crystal; symmetry; system; theory; remark; result
amorphous Al2O3 with 7.2 F per nm²; -; "surface Al atom (bonded to F and 4 O, and to C of the adsorbate; 1.8 Å below the adsorbate-free surface's top heavy atom) beside intact adsorbed CF2, coverage 0.90 per nm²"; r²SCAN+rVV10; "one small patch, and a learned potential made the glass; the surface is metastable, as it has a lower form; at best metastable, as a reacted form is lower"; "Al-F bond distance 1.82 Å; shortest Al–O bond 1.85 Å; longest Al–O bond length 2.02 Å; length of the Al-C bond to the adsorbed species 2.14 Å"
gas-phase dissociative electron attachment e⁻ + SnCpCl3 → SnCpCl2⁻ + Cl; -; -; r²SCAN-D4//ωB97X-D3(BJ); not checked against measurements; Eth (thermochemical, 0 K) -0.11 eV
(0001)-oriented wurtzite-type AlN between Ru(0001) electrodes at zero bias; -; 8 cation planes thick, hcp Ru strained to fit the film, abrupt single-domain model, with 1 N added for each outermost cation at its top interface, polarized away from the top interface; PBEsol on r²SCAN+rVV10 geometries; "not checked against measurements; includes any change in the interface's reconstruction"; excess-N formation energy E_f relative to the stoichiometric interface (μN from N2 at 0 K, uncorrected) 0.61 eV per N added
(CH3)2NNH2 adsorbed on the Ir(111) surface with 1.9 preadsorbed Cp ligands per nm²; -; 1.61 nm² of surface per periodic cell; RPBE//rev-vdW-DF2; "the same calculation in rev-vdW-DF2 missed its lab check on clean surfaces; the layer has a lower arrangement that the search missed; the clean surface's cell may differ in width"; change in adsorbate binding energy from the clean surface (positive = weakened, negative = strengthened) 0.53 eV
layered hexagonal ZnO doped with 8.33 cat% Mn, held flat; -; zero external stress, random alloy modelled by one Zn44Mn4O48 SQS; DFT-LDA; not checked against measurements; "unit-cell dimension a 3.383 Å; lattice constant c 4.424 Å"
gaseous AlMe2(hmds); -; name: (bis(trimethylsilyl)amido)dimethylaluminium; r²SCAN-D4//ωB97X-D3(BJ); not checked against measurements; adiabatic IP 7.59 eV
SiHI2 adsorbed on Ni/Si-terminated NiSi(111) precovered with 1.9 acac per nm²; -; 1.54 nm² cell, acac: acetylacetonate; RPBE//rev-vdW-DF2; "the same calculation in rev-vdW-DF2 missed its lab check on clean surfaces; an adsorbed state may be short-lived; the clean surface's cell may differ in width"; change in adsorbate binding energy from the clean surface (positive = weakened, negative = strengthened) 0.48 eV
PH3 on β-Si3N4(0001) with 6.0 H atoms bonded to surface Si and 6.0 NH groups per nm²; -; molecular adsorbate, areal density 0.67 nm⁻²; RPBE-D3//r²SCAN+rVV10; not checked against measurements; Ead (negative values indicate attraction to the surface) -0.28 eV
Sn-doped 2H-WS2 (P63/mmc) with 4.17% of W sites substituted (7.7×10²⁰ cm⁻³); -; layered bulk crystal, periodic neutral dopants, pristine r2SCAN+rVV10 cell, no SOC; HSE06 on r²SCAN+rVV10 geometries; "not checked against measurements; its carriers are neither clearly free nor bound"; "doping-induced conduction band edge shift (aligned at the host cores) 0.031 eV; spectral weight retained by the conduction band edge 90 %; Sn contribution to the conduction band minimum 2.6 %"
HfO2; Pca21; Zr on Hf's site next to Zr on Hf's site, charge -1, spin 1/2, about C1 symmetry, nucleus: Zr with 7 O at 2.08 to 2.40 Å, part of the defect, 3.23 Å from the atom with the most spin; HSE06 hybrid DFT; "hardly checked against measurements for such a metal; the electron may be partly the host's own; the orbital term is left out, and may be large; the isotropic part lacks core polarization"; ⁹¹Zr dipolar hyperfine term T (A∥ = a_iso + 2T) -8.91 MHz
solid Pb(C14H24P)2 (C14H24P has SMILES Cc1c(C(C)(C)C)[p-]c(C(C)(C)C)c1C); -; P21/c phase, molecular solid, 4 formula units in each primitive cell; rev-vdW-DF2; "this method missed its lab check on differences between like compounds; this functional's sublimation energies depend on the pseudopotentials"; "vibrationless sublimation energy Δ_subE at 0 K 156.2 kJ mol⁻¹; estimated sublimation enthalpy ΔH_sub at 298 K (static ΔE_sub − 2RT) 151.2 kJ mol⁻¹; negative of the intermolecular contribution to the lattice energy (−U_inter) 164.4 kJ mol⁻¹; ΔE_relax (isolated molecule, crystal geometry → optimized geometry) -8.2 kJ mol⁻¹"
hydroxylated α-cristobalite SiO2(101) (single silanols, 4.9 OH/nm²); -; reaction O-H* + La(iPrCp)3 → O-La(iPrCp)2* + iPrCpH (first ligand exchange), calculated in a cell of 1.63 square nanometers; r²SCAN+rVV10; crowded by its periodic images; "TS bond length of the new H-C bond 1.37 Å; TS bond length of the new La-O bond 2.46 Å; TS bond length of the scissile O-H bond 1.28 Å; La-C distance at the transition state (a bond that the reaction breaks, shortest of 5) 2.88 Å; La-C distance at the transition state (a bond that the reaction breaks, longest of 5) 3.10 Å; lower bound on the imaginary frequency of the transition state 1146 cm⁻¹"
elementary step CNH* → NH* + C* on RuAl(110) with mixed Al/Ru termination; -; -; optB88-vdW//rev-vdW-DF2; not checked against measurements; energy change of the surface reaction, each species adsorbed on its own -0.60 eV
the reaction Cu(dmap)2* → Cu(CH3N(CH3)CH2C(CH3)O)(dmap)* + H* on Al/Cu-terminated η2-CuAl(001) (axes b < c < a); -; dmap: 1-dimethylamino-2-propoxide; rev-vdW-DF2; "this method missed its lab check; it probably has a faster way to split"; "activation barrier relative to the adsorbed reactant 1.88 eV; ETS − E(gas-phase reactant) -3.13 eV"
zinc-blende carborundum; -; Al-for-Si substitution adjacent to a C antisite on the Si site, lowest formation energy configuration for each q; HSE06 hybrid DFT; not checked against measurements; "E(+/0) - E_VBM 0.00 eV; pressure coefficient of ε(+1/0) − EV -22 meV/GPa; pressure coefficient of EC − ε(+1/0) 19 meV/GPa"
HBr/GaP(110) adsorption system with a bare substrate; -; molecular adsorbate, areal density 0.80 nm⁻²; r²SCAN+rVV10; at best metastable, as a reacted form is lower in r2SCAN+rVV10; "net atoms-in-molecules (Bader) charge on the adsorbate 0.05 e; adsorbate-induced shift of the vacuum level -0.39 eV"